{"formula": "Sr2ZrTiO6", "sg": "P4/mmm", "xc": "DFT (LDA)", "computed electronic band gap [eV]": 2.22}
{"formula": "half-Heusler ZrPdSn", "xc": "DFT-r2SCAN", "computed max. energy gap near E_F [eV]": 0.564, "computed occupied-unoccupied gap [eV]": 0.564}
{"formula": "IrCuAl4", "sg": "R-3m", "case": "iron dopant on an iridium site, substitution level 1/4", "xc": "PET-OMat-S (machine-learned potential)", "substitutional energy [eV]": 1.91}
{"formula": "Sn3Se2S4", "sg": "P-1", "xc": "MACE-MPA-0+D3(BJ) (machine-learned potential)", "wavenumber of the lowest-lying optical phonon at the Brillouin zone centre (negative if imaginary) [cm-1]": 69.11}
{"formula": "CoNiCu4", "sg": "R-3m", "case": "gallium dopant on a nickel site, substitution level 1/4", "xc": "SevenNet-0 (machine-learned potential)", "remark": "doubtful: it relaxed to a cell whose proportions differ from the given one's by over 8%", "substitutional energy [eV]": -0.45}
{"formula": "Sb4Se3Te3", "sg": "P-1", "xc": "r2SCAN+rVV10", "remark": "doubtful: the k-points may have missed a band edge, or a crossing of bands", "computed occupied-unoccupied gap [eV]": 0.055}
{"formula": "(001) GeSiO4 surface", "sg": "P2_1/c", "case": "slab thickness = 9.4 Å", "xc": "DFT-PBE", "surface energy per unit area [J m-2]": 1.39}
{"formula": "SiO2", "sg": "P21", "case": "(100) surface, 13.1 Å film", "experimental value": "bulk SiO2 (quartz, P3121): band gap = 9.0 eV (approximate)", "xc": "HSE06@PBE", "computed electronic band gap [eV]": 3.68}
{"formula": "(100) Ni2TlS2 surface", "sg": "I4/mmm", "case": "slab thickness = 7.4 Å", "xc": "DFT (LDA)", "electron work function [eV]": 4.71}
{"formula": "(010) Ga2AlAs3 surface", "sg": "Imm2", "case": "slab thickness = 18.3 Å", "xc": "r2SCAN+D3(BJ)", "computed electronic band gap [eV]": 1.26}
{"formula": "Ruddlesden-Popper Ba2PbO4", "sg": "I4/mmm", "xc": "DFT-PBEsol", "remark": "doubtful: it includes the strain energy of another functional's geometry", "enthalpy of formation [eV per atom]": -2.05}
{"formula": "Nb2SnPtS8", "case": "sheet", "xc": "PET-OMAD-S (machine-learned potential)", "remark": "doubtful: the cell and its end members may not have kept one structure", "mixing energy relative to isostructural NbSnS4 and NbPtS4 sheets [meV atom⁻¹]": 10.24}